Within DFT (r2SCAN), Zr2VSe4 [#12] is found to have a mean Bader basin volume (Zr) of 14.2 Å³, a mean Bader basin volume (V) of 11.6 Å³ and a mean Bader basin volume (Se) of 28.0 Å³.
SrPd2PtAs [P4/nmm] was studied in DFT (r2SCAN), where its width of hyperbolic range equals 0.00 eV and its mean interband ε2 from 800 to 2500 nm equals 28.